According to r2SCAN+rVV10 with HSE06 band edges, a film of C2/m Al2O3 (100) on Fd-3m C (100) has a valence offset (film less substrate) of -1.57 eV and a conduction offset (film less substrate) of -0.23 eV. Experimentally, C on Al2O3 has a Schottky barrier for electrons of 3.3 eV (graphene contact). Experimentally, the interface of C with Al2O3 has a valence band offset of 2.9 eV (in size, film, 120 C ALD Al2O3 on hydrogen-terminated diamond, XPS).
According to r2SCAN+rVV10 with HSE06 band edges, a film of P4/nmm Bi2OS2 (001) on R-3m Ba3Nb2O8 (01-12) has a valence offset (film less substrate) of 2.35 eV and a conduction offset (film less substrate) of -3.18 eV.
At the r2SCAN+rVV10 with HSE06 band edges level, a film of P3_121 Te (10-10) on Pnnm FeSe2 (101) shows a valence offset (film less substrate) of 0.61 eV and a conduction offset (film less substrate) of -0.58 eV.
At the r2SCAN+rVV10 with HSE06 band edges level, a film of I-42m Cu2CdSnTe4 (001) on Fm-3m PbSe (100) (remark: this method missed its lab check) shows a valence offset (film less substrate) of 0.21 eV and a conduction offset (film less substrate) of 0.50 eV.
According to r2SCAN+rVV10 with HSE06 band edges, a film of Fd-3m C (100) on I-42m Cu2ZnGeSe4 (001) has a valence offset (film less substrate) of -1.01 eV and a conduction offset (film less substrate) of 3.54 eV.
At the r2SCAN+rVV10 with HSE06 band edges level, a film of Pbam PbZrO3 (011) on P3_121 GeO2 (10-10) shows a valence offset (film less substrate) of 2.02 eV and a conduction offset (film less substrate) of 0.05 eV.
According to r2SCAN+rVV10 with HSE06 band edges, a film of Pnma MoO3 (100) on Fd-3m C (110) has a valence offset (film less substrate) of -0.93 eV and a conduction offset (film less substrate) of -3.03 eV.
At the r2SCAN+rVV10 with HSE06 band edges level, I-42d CdSiAs2(101) on I-42d AgGaS2(101) (remark: this method missed its lab check) shows a valence offset (film less substrate) of 0.40 eV and a conduction offset (film less substrate) of -0.42 eV.
At the r2SCAN+rVV10 with HSE06 band edges level, R-3m Ba2NF(10-14) on Fd-3m MgAl2O4(100) (remark: this method missed its lab check) shows a valence offset (film less substrate) of 3.34 eV and a conduction offset (film less substrate) of -2.09 eV.
According to r2SCAN+rVV10 with HSE06 band edges, a film of F-43m CuBr (100) on Fd-3m C (100) has a valence offset (film less substrate) of 0.68 eV and a conduction offset (film less substrate) of -2.44 eV.
According to r2SCAN+rVV10 with HSE06 band edges, a film of Fm-3m CeO2 (111) on P6_3mc ZnS (0001)A [4H polytype] has a valence offset (film less substrate) of -1.90 eV and a conduction offset (film less substrate) of -1.87 eV.
At the r2SCAN+rVV10 with HSE06 band edges level, a film of R3m GeTe (11-20) on Fm-3m KBr (100) shows a valence offset (film less substrate) of 2.25 eV and a conduction offset (film less substrate) of -2.67 eV.
According to r2SCAN+rVV10 with HSE06 band edges, a film of Fd-3m C (110) on C2/c SnNb2O6 (100) has a valence offset (film less substrate) of -0.50 eV and a conduction offset (film less substrate) of 2.32 eV.
According to r2SCAN+rVV10 with dielectric-dependent hybrid r2SCAN band edges, a film of P-4m2 AlInAs2 (001) [zincblende (100)] on I-42d MgGeAs2 (001) (remark: not checked against measurements) has a valence offset (film less substrate) of 0.01 eV and a conduction offset (film less substrate) of -0.09 eV.
At the r2SCAN+rVV10 with dielectric-dependent hybrid r2SCAN band edges level, F-43m InAs(100) on I-42d MgGeAs2(001) (remark: not checked against measurements) shows a valence offset (film less substrate) of 0.28 eV.
At the r2SCAN+rVV10 with HSE06 band edges level, a film of I-42d ZnGeP2 (101) on I-42d CuGaS2 (101), coincidence cell 2 (remark: this method missed its lab check) shows a valence offset (film less substrate) of 0.49 eV and a conduction offset (film less substrate) of 0.18 eV.